Calculated properties

amorphous HfO$_2$ slab terminated by 6.7 F per nm², reaction F* + MoO2Cl2 → MoO2FCl2* (bound by one of its O in the place of that F), 1.19 nm² supercell, gas pressure 10 Pa by transition-state theory on optB88-vdW//r2SCAN+rVV10 (remark: r2SCAN+rVV10 missed its lab check on sticking probabilities; a lower path may exist; includes a rearrangement of the surface; one patch of a glass that a learned potential made; the slab has a lower form; with estimated vibrations) => log10 of the rate constant of the reaction from the adsorbed state in s⁻¹ (250 °C) 2.2
clean W(110), reaction AlEt3 → AlEt2* + Et* (AlEt3 = triethylaluminium) at a full inhibitor layer of butanethiol (bound by BuSH → C4H9S* + ½ H2; 6.1 per nm²), 1.48 nm² supercell, gas pressure 10 Pa by transition-state theory on rev-vdW-DF2//r2SCAN+rVV10 (remark: not checked against measurements; from a constrained structure, not a true saddle; with estimated vibrations) => log10 of the rate constant of the reaction from the adsorbed state in s⁻¹ (250 °C) -37.9